Ga<sub>0.5</sub>Al<sub>1.5</sub>O<sub>3</sub> in C2/m, substitutionally disordered alloy by r2SCAN → mixing energy 4.1 meV/atom, interaction parameter 0.055 eV per shared site, density 4.25 g/cm³, volume above Vegard's law 0.0 %
YMn6Ge6 in P6/mmm, no. 191, (10-11) surface, terminated by half a plane of Y, with Ge beneath by r2SCAN → work function 3.7 eV
La<sub>0.5</sub>Bi<sub>0.5</sub>VO<sub>4</sub> in I4<sub>1</sub>/amd, substitutionally disordered alloy by HSE06 → calculated band gap 4.4 eV
SnS<sub>2</sub> in Fd-3m, Ga<sub>Sn</sub> center by r²SCAN with HSE06 band edges → zero phonon line (electron capture at charge 0) 1.41 eV, relaxation energy (electron capture at charge 0) 0.66 eV, mean phonon energy (electron capture at charge 0) 27 meV, lower bound on the Huang Rhys factor (electron capture at charge 0) 24.5, classical barrier to nonradiative capture (electron capture at charge 0) 0.21 eV, emission peak if radiative (electron capture at charge 0) 0.75 eV
Rb<sub>3</sub>Pr<sub>3</sub>P<sub>4</sub>S<sub>16</sub> in P-1, Zr<sub>Pr</sub> center, 2i Wyckoff site with reduced coordinates (0.27, 0.98, 0.53) by r²SCAN+rVV10 with HSE06 band edges (remark: 4f levels left out) → transition level above valence band (+1/0) 2.09 eV, transition level below conduction band (+1/0) 1.18 eV, transition level above valence band (0/-1) 3.07 eV, transition level below conduction band (0/-1) 0.20 eV
Ba<sub>3</sub>SrTi<sub>4</sub>O<sub>12</sub> in I4mm, V<sub>Ti</sub> center by r²SCAN with HSE06 band edges (remark: further charges may be stable; By its imaginary polar vibration the perfect crystal would distort at 0 K, and these numbers are for the undistorted form) → zero phonon line (electron capture at charge +1) 2.29 eV, relaxation energy (electron capture at charge +1) 1.15 eV, mean phonon energy (electron capture at charge +1) 94 meV, lower bound on the Huang Rhys factor (electron capture at charge +1) 12.2, classical barrier to nonradiative capture (electron capture at charge +1) 0.29 eV, emission peak if radiative (electron capture at charge +1) 1.15 eV
Tl4S3 in P21/c, (110) surface, ending in 3 Tl over TlS2 by r²SCAN+rVV10 → tensile surface stress averaged over directions 0.4 N/m
Lu2Ge2O7 in P-1, N on O's site, site 2i at 0.04 0.9 0.64 by r²SCAN with HSE06 band edges → zero phonon line (electron capture at charge 0) 3.16 eV, relaxation energy (electron capture at charge 0) 1.46 eV, mean phonon energy (electron capture at charge 0) 52 meV, lower bound on the Huang Rhys factor (electron capture at charge 0) 27.8, classical barrier to nonradiative capture (electron capture at charge 0) 0.50 eV, emission peak if radiative (electron capture at charge 0) 1.70 eV
Y<sub>2</sub>ScIrGa<sub>3</sub>Ge<sub>2</sub>(001) surface in Amm2, top layer Ga, then 2 Y by r2SCAN → work function 2.9 eV
Ca<sub>2</sub>ZrO<sub>4</sub>(010) surface in Pbam, top layer O, then Ca by r2SCAN → outer atoms move out from slab middle (O) -0.13 Å
CrB-type VB(110) surface, top layer V, then B by r2SCAN → tensile surface stress averaged over directions 0.6 N/m
GaAs, (Sn<sub>Ga</sub> + As<sub>Ga</sub>) complex by HSE06 → binding energy (positive if they attract) (As_Ga(+2) + Sn_Ga(+1) → As_Ga–Sn_Ga(+3)) -0.53 eV, binding energy (positive if they attract) (As_Ga(+1) + Sn_Ga(+1) → As_Ga–Sn_Ga(+2)) -0.28 eV, binding energy (positive if they attract) (As_Ga(0) + Sn_Ga(+1) → As_Ga–Sn_Ga(+1)) -0.01 eV, binding energy (positive if they attract) (As_Ga(0) + Sn_Ga(+1) + e⁻ → As_Ga–Sn_Ga(0)) 0.01 eV
SrBi<sub>2</sub>O<sub>6</sub>(0001) surface in P6<sub>3</sub>/mcm, top layer half a layer of Sr, then 3 O by r2SCAN → tensile surface stress averaged over directions -1.3 N/m
La2NiO4 in I4/mmm, (103) surface, ending in half a plane of O over O and La, from the bulk band edges by r²SCAN+U → electron affinity 2.9 eV
SiSeS in Cmmm, Fe<sub>Si</sub> center by r²SCAN+rVV10 with HSE06 band edges (remark: further charges may be stable) → emission width at 300 K (electron capture at charge 0) 0.36 eV
clinopyroxene CaMnSi<sub>2</sub>O<sub>6</sub>(010) surface, top layer 2 O, then Ca by r²SCAN+U → empty surface states below conduction bottom 0.52 eV, tensile surface stress averaged over directions 1.5 N/m
CoCl2·H2O in Pna21, (110) surface, ending in H over H and O, from the bulk band edges by r²SCAN+U+rVV10 → electron affinity 3.4 eV
Bi2O3 in P-421c, Cl on O's site, site 8e at 0.18 0.21 0.55 by r²SCAN with HSE06 band edges → transition level above valence band (+1/0) 2.67 eV, transition level below conduction band (+1/0) 0.00 eV
Sr<sub>2</sub>V<sub>0.467</sub>Co<sub>0.533</sub>O<sub>4</sub> in I4/mmm, substitutionally disordered alloy by HSE06 (remark: One of its two starts of the spins gave no result, and may have been far lower, so its energies are only upper limits) → calculated band gap 1.3 eV
Li3SmSb2 in P-3m1, Fe on Li's site, site 2d at 1/3 2/3 0.15, in the growth that favours it most by r²SCAN with HSE06 band edges (remark: further charges may be stable) → formation energy with Fermi level at valence band top (charge +2) 1.48 eV, formation energy with Fermi level at valence band top (charge +1) 0.95 eV, formation energy with Fermi level at valence band top (charge 0) 0.93 eV, formation energy with Fermi level at valence band top (charge -1) 1.27 eV
D019 Ti<sub>3</sub>Al(10-11) surface, top layer TiAl, then 2 Ti by r2SCAN → work function 4.0 eV
In3TeBr7 in Cm by r²SCAN+rVV10 → nearest neighbours (In–Br) 2.69 Å, nearest neighbours (In–Te) 2.82 Å
h-BN in P63/mmc, P on N's site by HSE06 → emission width at 300 K (hole capture at charge -1) 0.57 eV
ZrSe<sub>3</sub>(130) surface in Cmcm, top layer Se, then Se and ZrSe by r²SCAN+rVV10 → tensile surface stress averaged over directions 0.3 N/m
BaTi<sub>2</sub>O<sub>5</sub> in Pnma, Pm<sub>Ba</sub> center by r²SCAN with HSE06 band edges (remark: further charges may be stable; 4f levels left out) → transition level above valence band (+1/0) 3.98 eV, transition level below conduction band (+1/0) 0.55 eV
GdVO4 in I41/amd, (101) surface, ending in Gd over 2 O, from the bulk band edges by HSE06 → ionization energy 6.6 eV
In2TeSe2 in I41md, Se vacancy, in the growth that favours it most by r²SCAN+rVV10 with HSE06 band edges → formation energy with Fermi level in mid gap 1.32 eV
Ba<sub>2</sub>CrO<sub>4</sub>(100) surface in Pnma, top layer O (out of BaO), then Ba (out of BaO) and Ba by r²SCAN+U → surface energy 0.9 J/m2
As<sub>2</sub>Se<sub>3</sub> in P-1, Ge<sub>As</sub> center, 2i Wyckoff site with reduced coordinates (0.06, 0.13, 0.16) by HSE06 (remark: further charges may be stable) → transition level above valence band (0/-1) 0.55 eV, transition level below conduction band (0/-1) 1.35 eV
Na<sub>3</sub>AgO<sub>2</sub> in Ibam, V<sub>Ag</sub> center, at the defect's most favorable μ limit by r²SCAN with HSE06 band edges (remark: further charges may be stable) → formation energy with Fermi level at valence band top (charge 0) 0.97 eV, formation energy with Fermi level at valence band top (charge -1) 1.83 eV
AgSO3F in P21, F on O's site, site 2a at 0.06 0.27 0.75 by HSE06 → transition level above valence band (+1/-1) 2.03 eV, transition level below conduction band (+1/-1) 2.37 eV
CsCl-type CsCl, neutral V<sub>Cl</sub> center, net charge 0, unpaired electrons: 1 by RPA+ on HSE06's orbitals (remark: this method missed its lab check) → formation energy (against half a free Cl2 molecule) 4.99 eV